Compound & Symmetry & Theory & Mean Bader basin volume V_Bader of Li [Å³] & Mean Bader basin volume V_Bader of Ba [Å³] & Mean Bader basin volume V_Bader of Pu [Å³] & Mean Bader basin volume V_Bader of Te [Å³] \\
\hline
LiBaPuTe3 & Cmcm & r2SCAN+rVV10 & 3.8 & 29.2 & 23.2 & 47.4 \\